Simulation summary

[HSE] Zn5S3Te2 (Imm2): average electron effective mass = 0.16 m_e
[r²SCAN] cesium thallium oxide CsTlO2 (R-3m): average electron effective mass = 0.32 m_e
[SCAN+rVV10] SnMg4GeO8 (P3m1): average electron effective mass = 0.38 m_e
[SG4] Ga2SrS2Se2 (Cccm): average electron effective mass = 0.41 m_e
[r²SCAN] SnPb3S2Se2 (Cm) (remark: doubtful): average electron effective mass = 0.24 m_e
[GGA-PBEsol] BaCdMgTe3 (Cmcm): average electron effective mass = 0.21 m_e
[r²SCAN] BiGaTeSe (Cm) (remark: doubtful): average electron effective mass = 0.15 m_e
[r²SCAN+D3(BJ)-ATM] ordered ZnSe0.125Te0.875 (P-4m2): average electron effective mass = 0.12 m_e